Computed values

crystal, space group, system, functional, remark, result
scandium trialuminide, Pm3̄m, "freestanding 1.02-nm-thick (100)-oriented thin film, 5 atomic layers, both faces Al-terminated, with 6 H atoms/nm² adsorbed in an ordered layer on the top face, 300 K, current along [010]", RPBE on rescaled r2SCAN geometries, not checked against measurements, ballistic conductance per width (Fermi level shifted by -0.2 eV) 6.25 G₀/nm; ballistic conductance per width (Fermi level shifted by -0.1 eV) 7.36 G₀/nm; ballistic conductance per width (Fermi level shifted by +0.1 eV) 7.50 G₀/nm; ballistic conductance per width (Fermi level shifted by +0.2 eV) 7.13 G₀/nm
molybdenum, Im3̄m, "freestanding 0.73-nm-thick (111)-oriented thin film, 8 atomic layers, with 5.8 Cl atoms/nm² adsorbed in an ordered layer on the top face, 300 K, current along [10-1]", PBEsol on rescaled r2SCAN geometries, not checked against measurements, ballistic conductance per width 5.53 G₀/nm; ballistic conductance per cross-sectional area 0.593 ×10¹⁵ S/m²; ratio to the bulk's ballistic conductance per area 0.480; ratio to the bulk's conductivity (at the same constant relaxation time) 0.140; ratio to the clean film's ballistic conductance (along the same crystal direction) 0.778
CoSi, P213, "free-standing 1.1 nm thick (100) film, 20 atomic layers, both faces Co/Si-terminated and cut 0.87 Å above the next Co/Si layer, with 5.2 H atoms/nm² adsorbed in an ordered layer on the top face, 300 K, current along the less conductive in-plane <100> axis", PBEsol on rescaled r2SCAN geometries, not checked against measurements; functionals differ widely on its moments, ballistic conductance per width (Fermi level shifted by -0.2 eV) 3.81 G₀/nm; ballistic conductance per width (Fermi level shifted by -0.1 eV) 2.82 G₀/nm; ballistic conductance per width (Fermi level shifted by +0.1 eV) 3.46 G₀/nm; ballistic conductance per width (Fermi level shifted by +0.2 eV) 2.91 G₀/nm
iridium, Fm3̄m, "freestanding 3-nm-thick (110)-oriented thin film, 22 atomic layers, 300 K, current along [001]", PBEsol + non-self-consistent spin-orbit coupling on rescaled r2SCAN geometries, not checked against measurements, ballistic conductance per width (Fermi level shifted by -0.2 eV) 38.5 G₀/nm; ballistic conductance per width (Fermi level shifted by -0.1 eV) 40.1 G₀/nm; ballistic conductance per width (Fermi level shifted by +0.1 eV) 41.5 G₀/nm; ballistic conductance per width (Fermi level shifted by +0.2 eV) 41.8 G₀/nm
IrAl, Pm3̄m, "freestanding 1.06-nm-thick (110)-oriented thin film, 5 atomic layers, with 7.9 Cl atoms/nm² adsorbed in an ordered layer on the top face, 300 K, current along [1-10]", PBEsol + non-self-consistent spin-orbit coupling on rescaled r2SCAN geometries, not checked against measurements; the adsorbed atoms are so close that they probably repel and overlap, ballistic conductance per width (Fermi level shifted by -0.2 eV) 4.97 G₀/nm; ballistic conductance per width (Fermi level shifted by -0.1 eV) 5.07 G₀/nm; ballistic conductance per width (Fermi level shifted by +0.1 eV) 4.31 G₀/nm; ballistic conductance per width (Fermi level shifted by +0.2 eV) 3.83 G₀/nm
tantalum, Im3̄m, "freestanding 2.34-nm-thick (110)-oriented thin film, 10 atomic layers, 300 K, current along [1-1-1]", RPBE on rescaled r2SCAN geometries, not checked against measurements, ballistic conductance per width (Fermi level shifted by -0.2 eV) 45.4 G₀/nm; ballistic conductance per width (Fermi level shifted by -0.1 eV) 43.8 G₀/nm; ballistic conductance per width (Fermi level shifted by +0.1 eV) 39.2 G₀/nm; ballistic conductance per width (Fermi level shifted by +0.2 eV) 36.8 G₀/nm
rhodium, Fm3̄m, "freestanding 3.04-nm-thick (100)-oriented thin film, 16 atomic layers, 300 K, current along [001]", PBEsol on rescaled r2SCAN geometries, not checked against measurements, ballistic conductance per width 74.8 G₀/nm; ballistic conductance per cross-sectional area 1.92 ×10¹⁵ S/m²; ratio to the bulk's ballistic conductance per area 0.801; ratio to the bulk's conductivity (at the same constant relaxation time) 0.640
palladium silicide, P6̄2m, "freestanding 0.9-nm-thick (0001)-oriented thin film, 5 atomic layers, both faces Pd/Si-terminated and cut 1.75 Å above the next Pd/Si layer, 300 K, current along [1-100]", PBEsol on rescaled r2SCAN geometries, not checked against measurements, ballistic conductance per width (Fermi level shifted by -0.2 eV) 4.35 G₀/nm; ballistic conductance per width (Fermi level shifted by -0.1 eV) 3.46 G₀/nm; ballistic conductance per width (Fermi level shifted by +0.1 eV) 4.28 G₀/nm; ballistic conductance per width (Fermi level shifted by +0.2 eV) 4.46 G₀/nm